First-principles data

compound  symmetry  functional  remark  maximum zone-center phonon frequency (no LO-TO splitting) [1/cm]
AlAsGaP  Pmm2  DFT (PBEsol)  without LO-TO splitting  431